Simulation summary

[r2SCAN+rVV10] PbTb5Te5 (C2/m, monoclinic), (001) surface: work function = 4.1 eV
[r2SCAN+rVV10] Sr3Ge2N2 (P21/m, monoclinic), (10-1) surface: work function = 3.1 eV